Calculated properties

1. Nb3VP6O24 in P1: r2SCAN+U average Bader volume of Nb 8.8 Å3, average Bader volume of V 7.8 Å3, average Bader volume of P 2.8 Å3, average Bader volume of O 16.4 Å3
2. Ba3Sc2(PO4)4 in P21/c: r²SCAN average Bader volume of Ba 25.2 Å3, average Bader volume of Sc 8.4 Å3, average Bader volume of P 2.8 Å3, average Bader volume of O 15.7 Å3
3. Mo8P5 in Pm: r²SCAN average Bader volume of Mo 14.0 Å3, average Bader volume of P 14.7 Å3
4. VLiK2F6 in Fm-3m: r2SCAN+U average Bader volume of K 17.1 Å3, average Bader volume of Li 3.0 Å3, average Bader volume of V 7.6 Å3, average Bader volume of F 13.8 Å3
5. Zr2AgF11 in Ibam: r²SCAN average Bader volume of Ag 15.1 Å3, average Bader volume of Zr 10.1 Å3, average Bader volume of F 15.4 Å3
6. ScRuPdSn in F-43m: r²SCAN average Bader volume of Sc 10.1 Å3, average Bader volume of Ru 20.4 Å3, average Bader volume of Pd 18.9 Å3, average Bader volume of Sn 17.8 Å3
7. Al3Na4Si3O12 in P-43n: r²SCAN average Bader volume of Na 11.9 Å3, average Bader volume of Al 3.5 Å3, average Bader volume of Si 2.8 Å3, average Bader volume of O 20.3 Å3
8. lead(II) sulfite in Pnma: r²SCAN average Bader volume of Pb 21.0 Å3, average Bader volume of S 10.8 Å3, average Bader volume of O 14.1 Å3
9. Ca4Sb2O in P21/m: r2SCAN+rVV10 average Bader volume of Ca 15.7 Å3, average Bader volume of Sb 57.0 Å3, average Bader volume of O 16.4 Å3
10. In2Zn2Mg2Ca in R-3m: r²SCAN average Bader volume of Ca 15.4 Å3, average Bader volume of Mg 9.0 Å3, average Bader volume of Zn 24.5 Å3, average Bader volume of In 39.0 Å3
11. CuPd2Ba3 in Pnma: r²SCAN average Bader volume of Ba 31.6 Å3, average Bader volume of Pd 36.2 Å3, average Bader volume of Cu 21.4 Å3
12. HfSeS in C2/m: r2SCAN+rVV10 average Bader volume of Hf 12.5 Å3, average Bader volume of Se 31.8 Å3, average Bader volume of S 29.4 Å3
13. ThMn12-type Co12Y: r²SCAN average Bader volume of Y 13.6 Å3, average Bader volume of Co 12.0 Å3
14. elpasolite-type N2H8NaGaF6: r²SCAN average Bader volume of Na 8.5 Å3, average Bader volume of Ga 6.3 Å3, average Bader volume of N 14.6 Å3, average Bader volume of H 2.2 Å3, average Bader volume of F 15.0 Å3
15. Au2CuKS2 in C2/m: r2SCAN+rVV10 average Bader volume of K 21.8 Å3, average Bader volume of Cu 15.7 Å3, average Bader volume of Au 28.2 Å3, average Bader volume of S 25.4 Å3
16. LaCoRuP2 in I-4m2: r²SCAN average Bader volume of La 21.5 Å3, average Bader volume of Co 11.5 Å3, average Bader volume of Ru 15.9 Å3, average Bader volume of P 17.9 Å3